## Sr2PdGa3 (space group P-6m2)
r²SCAN results
volume: 25.3 Å³/atom

## La2Pt4InCd3 (space group P-4m2, tetragonal)
r²SCAN results
volume: 22.3 Å³/atom

## C6H4O4 (space group P2_1/c, monoclinic)
rVV10 results
volume: 9.7 Å³/atom

## Ta6CuP2 (space group P-62m, hexagonal)
LDA results
volume: 15.2 Å³/atom

## Mg3Zn3S4Se2 (space group P3m1)
PET-MAD-S 1.6 (machine-learned potential) results
volume: 22.2 Å³/atom

## Ba3TiO5 (space group P-43m)
OFR2 results
volume: 19.1 Å³/atom

## IrNi5 (space group P-62m, hexagonal), pressure: 8 GPa
r²SCAN results
volume: 10.9 Å³/atom

## Hf3Nb3Ru4Ir2 (space group P4/mmm)
HSEsol results
volume: 16.0 Å³/atom

## Cr3Ge (space group Pm-3n), +1% uniaxial strain along [111]
r²SCAN results
volume: 11.7 Å³/atom

## O1-NiO2 (space group P-3m1), -0.8% uniaxial strain along [1-100]
LDA results
remark: doubtful: it relaxed to a cell whose proportions differ from the given one's by over 8%
volume: 9.2 Å³/atom

## ZrTiIr6 (space group Fm-3m)
LDA results
volume: 14.4 Å³/atom

## AgTlBr2Cl2 (space group Cm, monoclinic)
PET-OMat-S+D3(BJ) (machine-learned potential) results
volume: 27.4 Å³/atom